* Al-V compound Al3V in #139, complex of interstitial oxygen and the aluminum vacancy, V_Al on the 2b site, D0₂₂ type: r²SCAN (remark: not checked against measurements; it's magnetic in only some functionals) formation energy relative to the most stable O site in the extreme Al-rich limit, where a native defect has zero formation energy 3.23 eV, formation energy relative to the most stable O site in the extreme V-rich limit, where a native defect has zero formation energy 0.68 eV, formation energy relative to the most stable O site, at the midpoint of the chemical potential range 1.62 eV
* Al-Ca compound Al4Ca in #139, complex of interstitial oxygen and the calcium vacancy: r²SCAN (remark: not checked against measurements) formation energy relative to the most stable O site in the extreme Al-rich limit, where a native defect has zero formation energy 0.09 eV, formation energy relative to the most stable O site in the extreme Ca-rich limit, where a native defect has zero formation energy 3.29 eV, formation energy relative to the most stable O site, at the midpoint of the chemical potential range 1.53 eV
* zirconium silicide Zr2Si in #140, complex of interstitial oxygen and the zirconium vacancy: GGA-PBEsol (remark: not checked against measurements) formation energy relative to the most stable O site in the extreme Zr-rich limit, where a native defect has zero formation energy 4.40 eV, formation energy relative to the most stable O site in the extreme Si-rich limit, where a native defect has zero formation energy 2.56 eV, formation energy relative to the most stable O site, at the midpoint of the chemical potential range 3.48 eV
* Al-Lu compound Al2Lu in #227, complex of interstitial oxygen and the aluminum vacancy: r²SCAN (remark: not checked against measurements) formation energy relative to the most stable O site in the extreme Al-rich limit, where a native defect has zero formation energy 1.91 eV, formation energy relative to the most stable O site in the extreme Lu-rich limit, where a native defect has zero formation energy 0.75 eV, formation energy relative to the most stable O site, at the midpoint of the chemical potential range 1.33 eV
* Al-Zr compound Al3Zr in #139, complex of interstitial oxygen and the aluminum vacancy, Al(4d) vacancy, DO23 structure: GGA-PBEsol (remark: not checked against measurements) formation energy relative to the most stable O site in the extreme Al-rich limit, where a native defect has zero formation energy 2.70 eV, formation energy relative to the most stable O site in the extreme Zr-rich limit, where a native defect has zero formation energy 1.22 eV, formation energy relative to the most stable O site, at the midpoint of the chemical potential range 1.65 eV
* Al3Nb in I4/mmm, interstitial O next to a vacancy of Al, vacancy on the 2b Al site, D022 structure: GGA-PBEsol (remark: not checked against measurements) formation energy relative to the most stable O site in the extreme Al-rich limit, where a native defect has zero formation energy 3.86 eV, formation energy relative to the most stable O site in the extreme Nb-rich limit, where a native defect has zero formation energy 1.00 eV, formation energy relative to the most stable O site, at the midpoint of the chemical potential range 1.82 eV